DFT results

At the r²SCAN+rVV10 level, a full inhibitor layer of tris(dimethylamino)(methyl)silane (bound by SiMe(NMe2)3 + H* → SiC5H15N2* + C2H7N) on a-HfO₂ slab with 6.7 surface OH per nm² (1.19 nm² periodic slab, molecular surface concentration 1.7 nm⁻²) (remark: one patch of a glass that a learned potential made; this layer may not form) shows a ⟨d(Si–O)⟩ for bonds to the surface of 1.63 Å, an average Bader charge on each molecule's largest adsorbed fragment of 0.86 e and a change in the cell's dipole moment from the uninhibited surface (positive if its positive end points outward) of 0.36 e Å.
At the r²SCAN+rVV10 level, a full inhibitor layer of butyl(dimethylamino)dimethylsilane (bound by SiMe2(nBu)(NMe2) + H* → SiC6H15* + C2H7N) on methylated a-SiO₂ representing SiOCH, with surface densities of 2.8 nm⁻² for Si-CH₃ and 1.4 nm⁻² for OH (1.45 nm² periodic slab, molecular surface concentration 0.7 nm⁻²) (remark: another form might fill its gaps; one patch of a glass that a learned potential made; the slab may have a lower form) shows a ⟨d(Si–O)⟩ for bonds to the surface of 1.65 Å, an average Bader charge on each molecule's largest adsorbed fragment of 0.88 e and a change in the cell's dipole moment from the uninhibited surface (positive if its positive end points outward) of 0.13 e Å.